Computed values

* amorphous In-Ga-Zn oxide (In:Ga:Zn = 10:1:1), O atom (bonded to 1 In, 1 Ga and 1 Zn; 1.82 Å from the defect) at an O vacancy (charge +2; the missing O was bonded to 3 In and 1 Ga; nearest metals Ga at 2.0 Å, In at 2.3 Å, In at 2.4 Å, In at 2.9 Å and In at 3.5 Å): LAK on r2SCAN geometries (remark: such values missed their lab check; a learned potential made the glass; includes a lasting rearrangement of the glass) quadrupole coupling C_Q of ¹⁷O 3.87 MHz
* amorphous phase of In-Ga-Zn-O with 2:1:3 cation stoichiometry, O atom (bonded to 2 In and 1 Zn; 3.26 Å from the defect) at an O vacancy (charge 0; the missing O was bonded to 3 In; nearest metals In at 1.9 Å, In at 2.0 Å, In at 2.6 Å, Ga at 2.7 Å and Ga at 3.2 Å): r²SCAN (remark: such values missed their lab check; a learned potential made the glass) quadrupole coupling C_Q of ¹⁷O 3.08 MHz, field-gradient asymmetry η 0.81
* amorphous Ga-Zn-O with Ga:Zn = 1:1, O atom (bonded to 1 Ga and 2 Zn; 2.77 Å from the defect) at an O vacancy holding one H (charge +1; as H on metal; the missing O was bonded to 1 Ga and 2 Zn; nearest metals Ga at 1.7 Å, Zn at 2.0 Å, Zn at 2.2 Å, Zn at 2.9 Å and Zn at 3.8 Å): r²SCAN (remark: such values missed their lab check; a learned potential made the glass) quadrupole coupling C_Q of ¹⁷O 5.33 MHz, field-gradient asymmetry η 0.43
* amorphous In-Ga-Zn oxide (In:Ga:Zn = 3:2:1), O atom (bonded to 2 In and 1 Ga; 3.00 Å from the defect) at an O vacancy holding one H (charge +1; as H on metal; the missing O was bonded to 3 In and 1 Ga; nearest metals In at 2.1 Å, In at 2.3 Å, In at 2.3 Å, Ga at 2.4 Å and Ga at 3.7 Å): LAK on r2SCAN geometries (remark: such values missed their lab check; a learned potential made the glass) quadrupole coupling C_Q of ¹⁷O 4.75 MHz